Cu2O(100) with 5.6 bridging OH per nm² (a model of copper's native oxide), reaction HfCl4 → HfCl3* + Cl* at a full inhibitor layer of acetylacetone (enol) (bound by Hacac + OH* → C5H7O2* + H2O; 2.8 per nm²), 1.43 nm² cell, gas at 10 Pa by transition-state theory on r2SCAN+rVV10 (remark: not checked against measurements; from a constrained structure, not a true saddle; the top may be a constrained point on the way into the layer; with estimated vibrations) => log10 of the first-order pre-exponential factor for reaction of the adsorbed species in s⁻¹ at 250 °C 12.3, log10 of the surface reaction rate constant relative to the adsorbed state, k in s⁻¹, T = 250 °C 9.8
Rh in Fm-3m, averaged over orientations, single crystal with fully diffuse surfaces by RPBE + a Boltzmann size-effect model (remark: not checked against measurements) => resistivity of a 5 nm wide square wire at 295 K 11.4 μΩ·cm, resistivity of a 10 nm wide square wire at 295 K 8.10 μΩ·cm, resistivity of a 20 nm wide square wire at 295 K 6.45 μΩ·cm, resistivity of a 50 nm wide square wire at 295 K 5.52 μΩ·cm
Si(110), each top Si atom capped by one H, after adsorption of 3.2 H nm⁻², removal of one surface atom as SiH4(g), in-plane supercell area: 1.25 nm2 by rev-vdW-DF2//r2SCAN+rVV10 (remark: not checked against measurements; a rebuilt layer, which a real surface needn't reach; an upper bound) => ΔE_rem (minimum over sites found, any ligands supplied by the surface) 1.74 eV
Al(C2H5)3* on Al-terminated RuAl(100) precovered by C2H5* at 4.7 nm⁻², periodic surface cell of 1.07 square nanometres by RPBE//rev-vdW-DF2 (remark: the same calculation in rev-vdW-DF2 missed its lab check on clean surfaces) => adsorption energy E_ads (negative = bound) 0.52 eV